Computed values

surface-fluorinated (-111)-oriented monoclinic HfO2 (fluorine areal density 18.3 nm⁻²), Hf atom (bonded to 4 N, and to F of the surface) of intact adsorbed Hf(NEtMe)4, surface coverage 0.76 nm⁻² by HSE06 ΔSCF on r²SCAN+rVV10 geometries (remark: not checked against measurements; the surface is metastable, as it has a lower form; a bond of the surface opens; less sure for a transition metal in a compound) → shift in Hf 4f7/2 binding energy from that of Hf with 4 N nearest neighbours in Hf(NEtMe)4 vapour 1.52 eV
I loss from SiFI3* to give SiFI2* and I* on the Si-terminated (210) facet of HfSi (axis convention b < c < a) by r²SCAN+rVV10//rev-vdW-DF2 (remark: the same calculation in rev-vdW-DF2 missed its lab check; it probably has a faster way to split; no saddle, as the path falls straight to the products) → peak energy of the proposed reaction pathway with respect to the gaseous reactant -2.55 eV
wurtzite AlN [P63mc], Ga on Al's site next to a vacancy of N, charge -2, spin 1/2, about Cs symmetry, nucleus: N with 4 Al at 1.88 to 2.01 Å, 2.01 Å from the atom with the most spin, mean of 2 alike by HSE06 hybrid DFT → nitrogen-14 hyperfine interaction tensor eigenvalue closest to zero 15.9 MHz, ¹⁴N A-tensor eigenvalue of intermediate magnitude 16.1 MHz, A(¹⁴N) principal value (largest in magnitude) 20.0 MHz, core spin-polarisation contribution to the ¹⁴N Fermi contact term -0.92 MHz
α-cristobalite SiO2(101) with 4.9 single silanols per nm², reaction O-Cu(dmap)* + HCOOH → O-Cu(O2CH)* + Hdmap (co-reactant's ligand exchange; following O-H* + Cu(dmap)2 → O-Cu(dmap)* + Hdmap; the grafted Cu is bonded to one O and one OH of the surface; dmap = 1-dimethylamino-2-propoxo), 1.63 nm² cell by r²SCAN+rVV10 (remark: this method missed its lab check on barriers; a barrierless path may exist; the reference surface relaxed to a lower form) → Ea from the adsorbed state 0.13 eV, apparent activation energy (TS relative to the separated reactants) -0.78 eV